formula	space group	system	theory	remark	E_surf [J m-2]	experimental value
(010) Cd2Hg3Se2Te3 surface	Cm	t_film = 9.2 Å	Stillinger-Weber (force field)	-	0.53	-
(001) gamma-tellurium(IV) oxide surface	-	t_film = 17.6 Å	DFT (PBE)	-	0.44	-
(110) Nb2TaCN2 surface	I4mm	t_film = 8.8 Å	DFT (PBEsol)	-	1.47	-
(11-20) wurtzite magnesium selenide surface	P63mc	t_film = 10.5 Å	r2SCAN meta-GGA	doubtful: it includes the strain energy of another functional's geometry	0.52	-
B11 TiAg	P4/nmm	(100) surface, 5.7 Å film	RPBE	doubtful: it includes the strain energy of another functional's geometry	1.48	-
(001) CoNi surface	Pmmn	t_film = 17.1 Å	DFT (PBEsol)	-	3.50	-
Ca2NH	P-3m1	(10-10) surface, 9.0 Å film	vdW-DF-C09	-	1.13	-
ZnSiN2 (zinc silicon nitride)	R3m	(11-20) face, t_film = 6.1 Å	DFT (PBE)	-	1.01	-
(11-20) GaAl2PAs2 surface	P3m1	t_film = 5.9 Å	PBE+D3(BJ)	doubtful: it includes the strain energy of another functional's geometry	1.00	-
ZrTiO4	C2/m	(100) surface, 5.1 Å film	DFT (PBEsol)	-	1.19	-
Ti3Se4	P63/m	(0001) surface, 7.1 Å film	PET-OMat-S (machine-learned potential)	-	0.67	-
(101) KNi2Se2 surface	I4/mmm	t_film = 3.7 Å	PET-OMat-S (machine-learned potential)	-	0.28	-
HfTiO4 (hafnium titanate)	C2/m	(100) face, t_film = 18.3 Å	r2SCAN+D3(BJ)-ATM	doubtful: it includes the strain energy of another functional's geometry	1.90	-
(110) TaRu2Al surface	P4/mmm	t_film = 6.5 Å	DFT (PBEsol)	-	2.72	-
Co	Fm-3m	(001) surface, 6.9 Å film	revPBE	doubtful: it includes the strain energy of another functional's geometry	2.63	Co (Fm-3m): mean surface energy = 2.282 J/m² (high temperature, near melting point)
(110) rock-salt lead monoselenide surface	-	t_film = 19.8 Å	DFT-LDA	doubtful: it includes the strain energy of another functional's geometry	0.54	-
(11-20) AlInN2 surface	R3m	t_film = 8.2 Å	DFT (PBEsol)	-	1.57	-
(100) LaIr2As2 surface	P4/nmm	t_film = 4.3 Å	DFT (PBE)	-	0.93	-
(001) cubic scandium(III) nitride surface	-	t_film = 15.8 Å	DFT (PBE)	-	1.17	-
(11-20) SnGeSeTe surface	R3m	t_film = 4.2 Å	DFT (PBE)	doubtful: it includes the strain energy of another functional's geometry	0.14	-
MoB	I41/amd	(110) surface, 6.6 Å film	PET-MAD-S 1.6 (machine-learned potential)	-	2.68	-
Al (aluminium)	R-3m	(10-11) face, t_film = 17.5 Å	r2SCAN meta-GGA	-	0.76	Al (Fm-3m): mean surface energy = 1.14 J/m² (in ultra high vacuum or helium)
(001) ZrTi4N5 surface	Immm	t_film = 15.1 Å	MACE-MPA-0 (machine-learned potential)	-	2.40	-
(10-11) AgAl surface	R-3m	t_film = 10.2 Å	PW91	-	0.87	-
(110) Li2CaSi surface	P4/mmm	t_film = 5.0 Å	DFT (PBEsol)	doubtful: it includes the strain energy of another functional's geometry	0.47	-
(111) Co3Pt surface	Pm-3m	t_film = 4.2 Å	MEAM (force field)	-	1.94	-
(001) RuCo surface	P2/m	t_film = 12.7 Å	DFT (PBE)	-	2.29	-
(11-20) InGa3C3 surface	P-6m2	t_film = 5.2 Å	WC	doubtful: it includes the strain energy of another functional's geometry	1.59	-
rock-salt BaO	Fm-3m	(001) surface, 11.0 Å film	rigid-ion Morse (force field)	-	0.58	-
zinc-blende CdS	F-43m	(110) surface, 8.3 Å film	DFT-LDA	doubtful: it includes the strain energy of another functional's geometry	0.52	-
(11-20) FeCo6 surface	R-3m	t_film = 3.7 Å	MEAM (force field)	-	2.17	-
(11-20) InAlAsSb surface	R3m	t_film = 6.5 Å	DFT (PBE)	-	0.42	-